First-principles data

the (112) chalcopyrite ZnGeSb2 surface (No. 122) was studied in r²SCAN (remark: may be polar), where its surface formation energy equals 0.60 J/m2.

The (111) surface of Nb2MoTcB6 (Amm2) was studied in r²SCAN, where its surface formation energy equals 2.36 J/m2.

Within r²SCAN, the (31-42) Ag3Au3Ge4Si6P12 surface (No. 160) (remark: may be polar) is found to have a surface formation energy of 1.04 J/m2.

Within r²SCAN, the (201) surface of SrCaHgSn (P4/nmm) is found to have a surface formation energy of 0.62 J/m2.

the (100) CuB3SeS3 surface (No. 12) was studied in r²SCAN, where its surface formation energy equals 0.56 J/m2.

the (111) Ga2SnTe surface (No. 122) was studied in r2SCAN+rVV10, where its surface formation energy equals 0.68 J/m2.

the (110) zinc blende mercury selenide surface was studied in r2SCAN+rVV10, where its surface formation energy equals 0.31 J/m2.

the (111) CuZn2Au3Si2Te8 surface (No. 3) was studied in r²SCAN, where its surface formation energy equals 0.18 J/m2.

the (20-21) copper ditelluride surface (No. 164) was studied in r2SCAN+rVV10 (remark: perhaps lowered by a distortion), where its surface formation energy equals 0.38 J/m2.

Within r²SCAN, the (0001) Fe8Co3Ni surface (No. 164) is found to have a surface formation energy of 2.48 J/m2.

Within r2SCAN+rVV10, the (110) AgGaGeSiP4 surface (No. 82) (remark: may be polar) is found to have a surface formation energy of 1.00 J/m2.

Within r²SCAN, the (10-1) BaLa3SbSi3O13 surface (No. 4) is found to have a surface formation energy of 0.96 J/m2.

the (10-14) Ba2SrNi3O9 surface (No. 167) (without spin polarization) was studied in r2SCAN+U+rVV10, where its surface formation energy equals 1.22 J/m2.

the (001) Ti2Fe7Al2Si surface (No. 71) was studied in r²SCAN, where its surface formation energy equals 2.29 J/m2.

Within r²SCAN, the (010) surface of ruarsite (RuAsS) (P21/c) is found to have a surface formation energy of 1.30 J/m2.

The (100) surface of TlTe (Fm-3m) was studied in r²SCAN, where its surface formation energy equals 0.18 J/m2.